Computed values

crystal & symmetry & method & result \\
\hline
La$_{12}$Bi$_3$AsO$_{28}$ & C2/m, No. 12 & r²SCANh & magnetic moment 0.0 μB/atom \\
ZrCd$_7$Sn$_8$Sb$_8$As$_8$ & P1, No. 1 & r²SCAN+rVV10 & formation energy per atom -0.1 eV per atom \\